When the W_Mo-N_i pair in molybdenum (Im3̄m) (108-site supercell, 3.55 Å apart, sharing 2 host neighbours, N beside 6 Mo) is calculated with r2SCAN meta-GGA, the change in the relaxation volume on pairing is 0.0 Å³, the largest displacement of a host atom is 0.36 Å, the Bader charge of W is -0.16 e, the shortest W-Mo distance is 2.72 Å, the displacement of W off the lattice site is 0.02 Å and the Bader charge of N is -1.51 e.
We ran r2SCAN meta-GGA on the Si-Cl pair (Si on Ru's site and Cl off-centre on a vacant Ru site) in Ru (P63/mmc) (96-site supercell, 3.21 Å apart, on lattice sites 2.71 Å apart, sharing no host neighbours, Cl beside 4 Ru) and found that its change in the relaxation volume on pairing is 0.0 Å³, its largest displacement of a host atom is 0.09 Å, its Bader charge of Si is 0.29 e, its shortest Si-Ru distance is 2.59 Å, its displacement of Si off the lattice site is 0.10 Å and its Bader charge of Cl is -0.49 e.
When the C-O interstitial pair in cobalt (Fm3̄m) (108-site supercell, 4.31 Å apart, sharing no host neighbours, C beside 6 Co, O beside 6 Co) is calculated with r2SCAN meta-GGA, the change in the relaxation volume on pairing is 0.1 Å³, the largest displacement of a host atom is 0.17 Å, the Bader charge of C is -0.95 e, the shortest C-Co distance is 1.86 Å, the Bader charge of O is -1.16 e and the shortest O-Co distance is 1.92 Å.